At the r2SCAN level, Ti6WCo5 (Immm, #71) shows a nearest neighbours (Ti–Co) of 2.58 Å and a nearest neighbours (Ti–W) of 2.63 Å. According to r2SCAN+U, CaFe2NpO6 (P1, #1) has a nearest neighbours (Fe–O) of 1.99 Å, a nearest neighbours (Np–O) of 2.02 Å and a nearest neighbours (Ca–O) of 2.27 Å. At the r2SCAN level, Cu5Si (P4/mmm, #123) shows a nearest neighbours (Cu–Cu) of 2.52 Å and a nearest neighbours (Cu–Si) of 2.55 Å. At the r2SCAN level, cubic perovskite SrRuO3 shows a nearest neighbours (Ru–O) of 1.97 Å and a nearest neighbours (Sr–O) of 2.78 Å. According to r2SCAN+rVV10, La3BiTe2 (Immm, #71) has a nearest neighbours (La–Bi) of 3.26 Å and a nearest neighbours (La–Te) of 3.26 Å. According to r2SCAN, CrFe14Al (P4/mmm, #123) has a nearest neighbours (Fe–Fe) of 2.46 Å, a nearest neighbours (Cr–Fe) of 2.50 Å and a nearest neighbours (Fe–Al) of 2.51 Å. According to r2SCAN+rVV10, C9H12F9OP (R3c, #161) has a nearest neighbours (C–H) of 1.09 Å, a nearest neighbours (C–F) of 1.35 Å and a nearest neighbours (P–O) of 1.49 Å. According to r2SCAN, CsBiO3 (R-3, #148) has a nearest neighbours (Bi–O) of 2.13 Å and a nearest neighbours (Cs–O) of 2.87 Å. According to r2SCAN, Y2RuRhGe2 (Pmc2_1, #26) has a nearest neighbours (Ru–Ge) of 2.52 Å, a nearest neighbours (Rh–Ge) of 2.53 Å, a nearest neighbours (Y–Ru) of 2.95 Å and a nearest neighbours (Y–Rh) of 2.96 Å. At the r2SCAN level, Cs2Ga3 (I4/mmm, #139) shows a nearest neighbours (Ga–Ga) of 2.57 Å, a nearest neighbours (Cs–Cs) of 3.69 Å and a nearest neighbours (Cs–Ga) of 3.76 Å. According to r2SCAN+U, TlNpMoO6 (P-31c, #163) has a nearest neighbours (Mo–O) of 1.96 Å, a nearest neighbours (Np–O) of 2.08 Å and a nearest neighbours (Tl–O) of 2.84 Å. According to r2SCAN+rVV10, TaNb2WTe8 (Imm2, #44) has a nearest neighbours (W–Te) of 2.72 Å, a nearest neighbours (Ta–Te) of 2.78 Å and a nearest neighbours (Nb–Te) of 2.79 Å. According to r2SCAN, Ce3Zn22 (I4_1/amd, #141) has a nearest neighbours (Zn–Zn) of 2.53 Å and a nearest neighbours (Ce–Zn) of 3.08 Å. According to r2SCAN, Na2ScTiS4 (P2/m, #10) has a nearest neighbours (Ti–S) of 2.53 Å, a nearest neighbours (Sc–S) of 2.58 Å and a nearest neighbours (Na–S) of 2.82 Å. At the r2SCAN level, Zr2NbC3 (Pnma, #62) shows a nearest neighbours (Nb–C) of 2.27 Å and a nearest neighbours (Zr–C) of 2.31 Å. At the r2SCAN level, Ba3Ga4Ge4 (C2/m, #12) shows a nearest neighbours (Ge–Ge) of 2.54 Å, a nearest neighbours (Ga–Ge) of 2.57 Å and a nearest neighbours (Ba–Ga) of 3.30 Å. At the r2SCAN level, Sc5Pd4Ga (P4/mmm) shows a nearest neighbours (Sc–Pd) of 2.82 Å and a nearest neighbours (Sc–Ga) of 2.89 Å. At the r2SCAN level, Rh4Pt4Sn (I4/mmm, #139) shows a nearest neighbours (Rh–Pt) of 2.75 Å and a nearest neighbours (Rh–Sn) of 2.76 Å. At the r2SCAN level, Sr2RuGa3 (P6_3/mmc, #194) shows a nearest neighbours (Ga–Ga) of 2.63 Å, a nearest neighbours (Ru–Ga) of 2.66 Å and a nearest neighbours (Sr–Ga) of 3.21 Å. According to r2SCAN, Ti4GeC2P (P-6m2, #187) has a nearest neighbours (Ti–C) of 2.13 Å, a nearest neighbours (Ti–P) of 2.49 Å and a nearest neighbours (Ti–Ge) of 2.74 Å. At the r2SCAN level, MoNi9Al2 (P4/mmm, #123) shows a nearest neighbours (Ni–Al) of 2.46 Å, a nearest neighbours (Ni–Ni) of 2.50 Å and a nearest neighbours (Mo–Ni) of 2.51 Å. At the r2SCAN+rVV10 level, Rb5LiO2Te (P4/mmm, #123) shows a nearest neighbours (Li–O) of 1.77 Å, a nearest neighbours (Rb–O) of 2.81 Å and a nearest neighbours (Rb–Te) of 3.71 Å. At the r2SCAN+U level, CuCrV4O12 (C2) shows a nearest neighbours (V–O) of 1.64 Å, a nearest neighbours (Cr–O) of 1.95 Å and a nearest neighbours (Cu–O) of 1.98 Å. At the r2SCAN level, Cu4SnP10 (R3m, #160) shows a nearest neighbours (P–P) of 2.18 Å, a nearest neighbours (Cu–P) of 2.23 Å and a nearest neighbours (Sn–P) of 2.74 Å.